Simulation summary

r²SCAN+rVV10 gives nickel cobalt tantalum telluride (NiCoTaTe<sub>2</sub>) (Pnma) a bulk modulus of 50 GPa.
r2SCAN meta-GGA gives a (221)-oriented surface of intermetallic PdInSn (Cmce) a workfunction of 4.35 eV.
r2SCAN meta-GGA predicts that gadolinium thiophosphate (I4<sub>1</sub>/acd) has a calculated density of 3.75 g/cc, a ΔE vs. competing phases of -108 meV/atom and a cohesive energy per atom of 4.42 eV per atom.
r²SCAN+rVV10 predicts that lutetium bismuth sulfide (LuBiS<sub>3</sub>) (C2/m) has a shear modulus G of 21 GPa and an elastic modulus of 52 GPa.
r2SCAN meta-GGA predicts that barium mercury sulfide (BaHgS<sub>2</sub>) (I4/mcm) has an electronic part of the relative permittivity at the r²SCAN level of 5.76.
DFT (PBEsol) gives intermetallic LaNi<sub>4</sub> (R-3m) (remark: the magnetic order is undecided) a largest local moment of 0.32 Bohr magnetons, a μ_0M_s of 0.13 T, an absolute spin polarisation at the Fermi level of 28 % and an energy of the lowest non-ferromagnetic order relative to the ferromagnetic state of 0.0 meV per magnetic atom.
r2SCAN meta-GGA gives intermetallic MgPd<sub>4</sub> (P2<sub>1</sub>3) a calculated band-gap energy of 0.00 eV.
r2SCAN meta-GGA predicts that Ti8N5 (P-4m2) has an enthalpy of formation of -1.58 eV per atom.
r²SCAN+rVV10 gives barium hafnium antimonide (BaHf<sub>3</sub>Sb<sub>4</sub>) (Fmmm) an enthalpy of formation of -0.77 eV per atom.
r2SCAN meta-GGA gives Cs2BaMgH6 (Fm-3m) a net spin moment of 0.00 μ_B/atom.
r2SCAN meta-GGA predicts that titanium tantalum nitride (TiTaN<sub>2</sub>) (R-3m) has a calculated density of 10.58 g/cc, a cohesive energy per atom of 7.05 eV per atom and a N(E<sub>F</sub>) of 0.41 per eV per atom.
r²SCAN+U gives gallium vanadium oxide (GaVO<sub>3</sub>) (P-1) an enthalpy of formation of -2.35 eV per atom.
r2SCAN meta-GGA gives cobalt copper aluminum silicide (Co<sub>21</sub>Cu<sub>6</sub>Al<sub>23</sub>Si<sub>4</sub>) (P-43m) (remark: the magnetic order is undecided) a net spin moment of 0.23 μ_B/atom.
HSE06 hybrid DFT gives copper cobalt oxide (CuCoO<sub>2</sub>) (P6<sub>3</sub>/mmc) a calculated E<sub>g</sub>^dir of 3.14 eV.
r2SCAN meta-GGA predicts that potassium hafnium tantalum nitride (KHf<sub>5</sub>Ta<sub>2</sub>N<sub>8</sub>) (P-6m2) has an enthalpy of formation of -1.59 eV per atom.
Measurements on WSi2 (I4/mmm) find a bulk modulus of 222 GPa. r2SCAN meta-GGA gives tungsten disilicide (Fddd) a bulk modulus of 235 GPa.
r2SCAN meta-GGA gives a (11-20)-oriented surface of strontium iridium oxide (Sr<sub>4</sub>IrO<sub>6</sub>) (R-3c) an ionization potential (IP) of 2.41 eV.
r2SCAN meta-GGA gives lanthanum molybdenum nitride (LaMoN<sub>3</sub>) (C2/c) a calculated E<sub>g</sub>^dir of 2.44 eV and a calculated SOC-corrected band gap of 2.41 eV.
r2SCAN meta-GGA predicts that B1 Be6 Cl3 F12 (R-3m) has a calculated band-gap energy of 5.26 eV.
r2SCAN meta-GGA gives intermetallic CsPt<sub>2</sub>Cd<sub>3</sub> (Cmcm) a shear modulus G of 15 GPa and an elastic modulus of 41 GPa.
HSE06 with spin-orbit coupling where it matters, at 300 K gives ordered Ga<sub>0.75</sub>Al<sub>0.25</sub>N (Cmc2<sub>1</sub>) (carriers: holes) a hole density-of-states effective mass (HSE06) of 2.08 mₑ.
r2SCAN meta-GGA gives ordered Na<sub>0.125</sub>Li<sub>1.875</sub>O (F-43m) a bulk modulus of 82 GPa.
r²SCAN+U gives Ba4 Ca1 Fe6 La1 O16 (P4/mmm) a net spin moment of 0.32 μ_B/atom.
r²SCAN+rVV10 predicts that the (11-20) surface of wurtzite AlP (P63mc) has a surface formation energy of 1.07 J/m2.
r2SCAN meta-GGA predicts that strontium palladium phosphide (SrPd<sub>5</sub>P<sub>3</sub>) (Cmcm) has an enthalpy of formation of -0.71 eV per atom.
r²SCAN+rVV10 gives Ca7 Pb1 S2 Se6 (P4/mmm) a V/N of 25.5 Å³ per atom.
r2SCAN meta-GGA predicts that SrNb6O16 (Amm2) has a net spin moment of 0.00 μ_B/atom.
r²SCAN+rVV10 predicts that ordered Hg<sub>0.5</sub>Cd<sub>0.5</sub>Te<sub>0.2</sub>S<sub>0.8</sub> (P-4) has a net spin moment of 0.00 μ_B/atom.
r2SCAN meta-GGA gives cerium bismuth oxide (Ce<sub>20</sub>BiO<sub>42</sub>) (P-3) a calculated density of 7.24 g/cc, a ΔE vs. competing phases of 15 meV/atom and a cohesive energy per atom of 6.77 eV per atom.
r2SCAN meta-GGA predicts that RbVO2 (R-3m) has a weighted surface energy γ̄ (Wulff shape) of 0.27 J/m2, a percentage of total facet area from the dominant form in the equilibrium morphology of 72 %, a Wulff shape flatness of 1.46, a degree of elongation of the equilibrium particle shape of 1, a particle sphericity from the Wulff construction of 0.83 and an E<sub>form</sub> (5 nm NP) of -2.118 eV per atom.
HSE06 hybrid DFT predicts that Ag2HfO3 (P31m) has a calculated E<sub>g</sub>^dir of 2.27 eV and a calculated SOC-corrected band gap of 2.12 eV.
r²SCAN+rVV10 gives AgInSeS (C2) a V/N of 25.7 Å³ per atom.